Calculated properties

OH-terminated α-Al2O3(1-102) with terminal and bridging OH densities of 4.1 and 4.1 nm⁻², respectively, surface Al atom (bonded to 6 O; 3.1 Å below the surface's top heavy atom; one of 10 alike) | HSE06 ΔSCF on r2SCAN+rVV10 geometries | core-level Al 2p3/2 binding-energy shift (relative to the substrate's own line) 0.04 eV